MoO₂Cl₂ + PH₃ → MoO₂(PH₂)Cl + HCl (gas-phase protonolysis) / r2SCAN-D4//ωB97X-D3(BJ) (remark: the same calculation in ωB97M-V missed its lab check on transition metals' reaction enthalpies) / heat of reaction ΔH at 298 K: 82.4 kJ/mol
alpha-aluminium oxide (No. 167), La replacing Al adjacent to a vacancy on the O sublattice, spin state with total moment 0 μB for defect charge +2 and 1 μB for defect charge +1, metastable form of the defect at charge +1 / HISS / generalised configuration coordinate offset ΔQ between the +2 and +1 charge states: 1.89 amu^½ Å / largest atom displacement on changing charge state, +2/+1: 0.21 Å
N₂TaTi (No. 141) / r2SCAN / a-axis length: 4.325 Å / unit cell dimension c: 8.662 Å
yttrium monosilicide (No. 63), off-center Cl on the Y site / PBEsol (remark: not checked against measurements) / relative formation energy of Cl (most stable site = 0) under extreme Y-rich conditions, at which a native defect forms at no energy cost: 6.07 eV / formation energy above that of the most favorable Cl site, for chemical potentials at the middle of their allowed range: 2.48 eV
gaseous Zr(OEt)2, name: diethoxozirconium / binary-encounter-Bethe (BEB) theory on G0W0 levels//ωB97X-D3(BJ) (remark: not checked against measurements; a ground state's spin is unsure; spin-contaminated) / total electron ionization cross section at 50 eV: 20.7 Å² / total electron ionization cross section at 70 eV: 21.6 Å² / total electron ionization cross section at 100 eV: 20.9 Å² / total electron ionization cross section at 200 eV: 16.6 Å² / total electron ionization cross section at 500 eV: 9.75 Å² / total electron ionization cross section at 1000 eV: 5.92 Å²
gas-phase abstraction Pt(CH3)3Cp + F → Pt(CH2)(CH3)2Cp + HF / ωB97X-D3(BJ) / internuclear separation of the reacting C–H bond in the first reactant: 1.10 Å / Mayer's bond order for the reacting carbon-hydrogen bond in the first-listed reactant: 0.94 / Hirshfeld stockholder charge of the first reactant's platinum atom: 0.49 e / Hirshfeld charge of the reaction-site C atom in the first reactant: -0.22 e
F on O's site in amorphous In-Zn oxide (In:Zn = 1:2), mean over sites / r2SCAN (remark: a learned potential made the glass; not checked against measurements; a lower hop is often missed; one hop doesn't show how mobile it is) / smallest single-hop migration energy barrier for F at charge +1: 1.17 eV
Al₀.₆₇Sc₀.₃₃N:P (wurtzite, 4.17% of anion sites substituted), unstressed, disorder represented by a single Al₃₂Sc₁₆P₂N₄₆ quasirandom cell / HSE06 on r2SCAN+rVV10 geometries (remark: this method missed its lab check) / calculated band-gap energy (counting any defect levels): 3.35 eV